First-principles data

amorphous SiO2 with 4.1 F per nm², etch step (*O)2SiF2 + CF4(g) → (*O)SiF3 + *OCF3 (CF4 breaking the Si-O back bond; once the site has reacted with 1 HF), at the Si that starts bonded to F at 1.56, F at 1.57, O at 1.60 and O at 1.60 Å, whose 1.60 Å bond breaks, 1.45 nm² cell by r2SCAN+rVV10 (remark: one patch of a glass that a learned potential made; one site of one small amorphous model; the surface is metastable, as it has a lower form) -> final-state length of the newly formed Si–F bond 1.56 angstrom, final-state length of the newly formed O–C bond 1.35 angstrom